{"formula": "amorphous In-Ga-Zn oxide (In:Ga:Zn = 1:1:2)", "case": "Ga atom (bonded to 4 O and 1 H; to 4 O without the defect; 1.70 Å from the defect) at interstitial H (charge -1; as H on metal; nearest metals Zn at 1.7 Å, Ga at 1.7 Å, Zn at 2.9 Å, Zn at 3.0 Å and In at 3.3 Å)", "xc": "DFT (r2SCAN)", "remark": "such values missed their lab check; a learned potential made the glass; usually not the lowest form at this charge; includes a lasting rearrangement of the glass", "nuclear quadrupole coupling constant C_Q of ⁷¹Ga [MHz]": 11.8, "asymmetry parameter of the nuclear quadrupole interaction": 0.07}
{"formula": "alpha-Al2O3", "sg": "R-3c", "case": "Hf on Al's site next to interstitial H, charge 0, C3 symmetry, local vibrational mode: the 2nd highest of 2, 2-fold degenerate", "xc": "RPBE at r²SCAN's lattice", "harmonic wavenumber [cm-1]": 1193}